Na2CuN in P4/mmm by vdW-DF-cx (remark: doubtful: it includes the strain energy of another functional's geometry) -> energy of mixing from Cu3N and Na3N in the Pm-3m structure -180.5 meV/atom